{"compound": "Mo(110), with half a layer of O in threefold hollows (2×1)", "system": "surface O atom (bonded to 3 Mo, and to Al of the adsorbate; 0.2 Å above the adsorbate-free surface's top heavy atom; one of 2 alike) beside reacted AlEt3 (split into C4H10Al (on O) and C2H5 (on Mo)), coverage 0.89 per nm²", "method": "PBEsol ΔSCF on r²SCAN+rVV10 geometries", "remark": "its lab check passed, but had no case like this; other products may be lower", "binding energy of the O 1s photoemission line (zero at the Fermi level, calibrated using one measured line) [eV]": 531.02}
{"compound": "vacancy-compensated Y-doped Pca2₁ Hf₀.₅Zr₀.₅O₂, Y on 12.5% of cation sites and vacancies on 3.12% of O sites", "system": "one Hf₁₄Zr₁₄Y₄O₆₂ quasi-random supercell as a single-domain (111) film, equibiaxial strain of 0%, Voigt axes set with 1 on the long axis and 3 on the polarization vector counted from the fluorite structure", "method": "GGA-PBEsol", "remark": "not checked against measurements", "substrate-clamped piezoelectric constant d33,f in the out-of-plane direction [pm/V]": 0.52}
{"compound": "fluorite-type NiSi₂", "system": "Fuchs–Sondheimer p = 0, no grain-boundary scattering, averaged over orientations", "method": "PBEsol + a Boltzmann size-effect model", "remark": "not checked against measurements; its bulk resistivity comes from a calculation that missed its lab check", "ρ_film (5 nm, 295 K) [μΩ·cm]": 23.8, "ρ_film (10 nm, 295 K) [μΩ·cm]": 17.6, "ρ_film (20 nm, 295 K) [μΩ·cm]": 14.2, "ρ_film (50 nm, 295 K) [μΩ·cm]": 12.1}
{"compound": "amorphous In-Ga-Zn-O (In:Ga:Zn = 1:1:2)", "system": "O atom (bonded to 2 In and 1 Ga; 3.24 Å from the defect) at an O vacancy holding two H (charge 0; as two H on metals; the missing O was bonded to 1 In, 1 Ga and 2 Zn; nearest metals In at 1.9 Å, Zn at 2.4 Å, Zn at 2.4 Å, Ga at 2.7 Å and Zn at 3.4 Å)", "method": "LAK on r²SCAN geometries", "remark": "such values missed their lab check; a learned potential made the glass; includes a lasting rearrangement of the glass", "¹⁷O quadrupolar coupling constant C_Q [MHz]": -3.59}
{"compound": "reaction 13/3 TiSi2(s) + Ti(CH3CH(CH3)O)4(g) → 2 SiO2(s) + 20/3 SiC(s) + 16/3 TiC(s) + 14 H2(g)", "method": "r²SCAN+rVV10//rev-vdW-DF2", "remark": "this method missed its lab check, putting depositions too far uphill", "electronic energy of reaction [eV]": -7.43, "reaction free energy at 200 °C with each gas at 1 bar [eV]": -16.75, "reaction free energy at 300 °C with each gas at 1 bar [eV]": -18.05, "reaction free energy at 400 °C with each gas at 1 bar [eV]": -19.36}
{"compound": "pristine Rh(111)", "system": "O atom (bonded to 3 Rh of the surface) of reacted N2O (split into N2 (on Rh) and O (on Rh)), coverage = 1.01/nm2", "method": "RPBE ΔSCF on r²SCAN+rVV10 geometries", "remark": "other products may be lower", "binding energy of the O 1s photoemission line (zero at the Fermi level, calibrated using one measured line) [eV]": 529.92}
{"compound": "reaction IrCp(CO)2(g) + 5 O2(g) → Ir(s) + 5 CO2(g) + 2 CO(g) + 5/2 H2(g)", "method": "CCSD(T) with measured sublimation enthalpies", "heat of reaction at 298 K (ΔH) [eV]": -20.92}
{"compound": "bare W(110) surface", "system": "reaction MoOCl4 → MoOCl3* + Cl* at a full inhibitor layer of acetic acid (bound by AcOH → C2H3O2* + ½ H2; 7.4 per nm²), surface cell area 1.48 nm², p = 10 Pa", "method": "transition-state theory on r²SCAN+rVV10", "remark": "not checked against measurements; each molecule is taken to wait as the bound ion; from a constrained structure, not a true saddle; the adsorbed precursor is ionized, so this holds only at about one per cell; the inhibitors move aside, over an unknown barrier; the top may be a constrained point on the way into the layer; with estimated vibrations", "kB T² d ln k/dT for the reaction from the adsorbed state at 400 °C [eV]": 2.57, "log10(A / s⁻¹) for the reaction from the adsorbed state at 400 °C": 11.8, "lg(k/s⁻¹) for the reaction starting from the adsorbed state, 400 °C": -7.4, "log10 of forward reaction events per site per second at 400 °C, disregarding the reverse reaction": -7.4}